First-principles data

perovskite SrZrO3 with 2 Ta for Zr and 1 Sr vacancy in 8 formula units, lowest arrangement found, stress-free, space group P1, pseudocubic axes a ≤ b ≤ c / PBEsol (remark: not checked against measurements; the cell is polar, so this may be a frozen ferroelectric's response; includes local shifts around the defects) / ionic dipole moment per unit volume from formal charges: 4.3 μC/cm2
perovskite cell of 8 SrTiO₃ units with co-substitution of 4 Sr by Ca and 4 Ti by Zr, SG P1, 1 SQS cell, unstressed, pc axes a ≤ b ≤ c / r²SCAN+rVV10 (remark: not checked against measurements; the perovskite cell's tilts and polarity may come from its cation order; the cell is polar, so this may be a frozen ferroelectric's response; omits the quantum motion that keeps real SrTiO3 non-polar; includes local shifts around the defects) / ionic dipole moment per unit volume from formal charges: 6.9 μC/cm2
BaTiO₃–CaTiO₃ perovskite superlattice with (110) orientation, 1 and 1 cation planes in turn, stress-free, space group Amm2, pseudocubic axes a ≤ b / LDA (remark: not checked against measurements; functionals give different forms of the perovskite cell; the cell is polar, so this may be a frozen ferroelectric's response) / ionic dipole moment per unit volume from formal charges: 46.9 μC/cm2
Er-substituted BaZrO₃ perovskite (2 Er replacing Zr, 1 O vacancy, 8-f.u. cell), lowest-energy configuration found, zero stress, Pmm2, pseudocubic axes a ≤ b ≤ c / r²SCAN+rVV10 (remark: not checked against measurements; the cell is polar, so this may be a frozen ferroelectric's response; includes local shifts around the defects) / ionic dipole moment per unit volume from formal charges: 1.8 μC/cm2